Calculations on the gas-phase reaction BF3 + H2O → BF2(OH) + HF with PBE0-D3(BJ) yield a ΔrH(298 K) of 7.7 kJ/mol and a reaction entropy at 298 K and 1 bar of 3 J/(mol K).
With r²SCAN-D4//PBE0-D3(BJ), we obtain for the gas-phase reaction Y(iPr-fmd)3 + NH3 → Y(NH2)(iPr-fmd)2 + HiPr-fmd (iPr-fmd: N,N'-diisopropylformamidinato) (remark: not checked against measurements) a ΔrH(298 K) of 117.9 kJ/mol.
With ωB97M(2)//PBE0-D3(BJ), we obtain for the gas-phase reaction Ta((CH3)3CN)(N(CH3)2)3 → Ta((CH3)3CN)(N(CH3)2)2 + N(CH3)2 (remark: not checked against measurements) a heat of reaction, ΔH, at 298 K of 390.6 kJ/mol.
With ωB97M-V//PBE0-D3(BJ), we obtain for the gas-phase reaction SiI(CH3)3 → Si(CH3)3 + I (remark: not checked against measurements) a heat of reaction, ΔH, at 298 K of 338.3 kJ/mol.
Calculations on the gas-phase reaction MoO2Br2 + SiH4 → MoO2HBr + SiH3Br with PBE0-D3(BJ) (remark: not checked against measurements) yield a ΔrH(298 K) of 57.1 kJ/mol and a reaction entropy at 298 K and 1 bar of 25 J/(mol K).
With optB88-vdW//PBE0-D3(BJ), we obtain for the gas-phase reaction CH3C(CH2)NH2 → CH3C(CH2)NH + H a heat of reaction, ΔH, at 298 K of 364.5 kJ/mol.
With r²SCAN-D4//ωB97X-D3(BJ), we obtain for the gas-phase reaction MoO2Br2 + cyclo[CH2SiH2CH2SiH2] → MoO2(CH2SiH2CH2SiH2Br)Br (second reactant: a molecular model of a carbosilane ring of two Si; surface modeled: a low-k organosilicate) (remark: not checked against measurements; the new group bends back onto the metal, which a surface may not allow) a reaction enthalpy ΔHr (298 K) of -61.6 kJ/mol.
With ωB97M-V//PBE0-D3(BJ), we obtain for the gas-phase reaction ZrCp2Cl2 → ZrCpCl2 + Cp (remark: not checked against measurements) a heat of reaction, ΔH, at 298 K of 370.3 kJ/mol.
With r²SCAN-D4//PBE0-D3(BJ), we obtain for the gas-phase reaction CH3CH(CH3)OH → CH3C(CH3)OH + H (remark: not checked against measurements) a heat of reaction, ΔH, at 298 K of 364.9 kJ/mol.
With optB88-vdW//PBE0-D3(BJ), we obtain for the gas-phase reaction AlHBr2 → AlBr + HBr (remark: the same calculation in ωB97M-V missed its lab check) a heat of reaction, ΔH, at 298 K of 197.9 kJ/mol.
With PBE0-D3(BJ), we obtain for the gas-phase reaction MoH(NMe2)3 → Mo(NMe2)2 + HNMe2 (remark: not checked against measurements; a ground state's spin is unsure) a ΔrH(298 K) of 170.3 kJ/mol and a reaction entropy at 298 K and 1 bar of 161 J/(mol K).
With PW6B95-D3(BJ)//ωB97X-D3(BJ), we obtain for H + BBr3 → HBr + BBr2 (abstraction, gas phase) a reaction enthalpy ΔHr (298 K) of 49.0 kJ/mol.
With ωB97M-V//ωB97X-D3(BJ), we obtain for the ligand-exchange pathway from NbF5 + Zn(C2H5)2 to Nb(C2H5)F4 + Zn(C2H5)F in the gas phase (remark: not checked against measurements) a reaction enthalpy ΔHr (298 K) of 32.6 kJ/mol, a free enthalpy of reaction ΔrG at 100 °C and 1 bar of 29.5 kJ/mol, a free enthalpy of reaction ΔrG at 200 °C and 1 bar of 28.4 kJ/mol, a free enthalpy of reaction ΔrG at 300 °C and 1 bar of 27.3 kJ/mol and a free enthalpy of reaction ΔrG at 400 °C and 1 bar of 26.2 kJ/mol.
With r²SCAN-D4//ωB97X-D3(BJ), we obtain for the gas-phase protolysis MoO2Cl2 + (CH3)3CNH2 → MoO2((CH3)3CNH)Cl + HCl (remark: the same calculation in ωB97M-V missed its lab check on transition metals' reaction enthalpies) a reaction enthalpy ΔHr (298 K) of 17.7 kJ/mol.
With PW6B95-D3(BJ)//ωB97X-D3(BJ), we obtain for the gas-phase protolysis SiCl4 + HCOOH → SiCl3OCHO + HCl a reaction enthalpy ΔHr (298 K) of 4.8 kJ/mol.
With r²SCAN-D4//ωB97X-D3(BJ), we obtain for the gas-phase protolysis RhF6 + N2H4 → Rh(NH2NH)F5 + HF (remark: the same calculation in ωB97M-V missed its lab check on transition metals' reaction enthalpies; a species has a lower, rearranged form; a species is a high-lying quartet, not what would really form) a reaction enthalpy ΔHr (298 K) of -220.9 kJ/mol.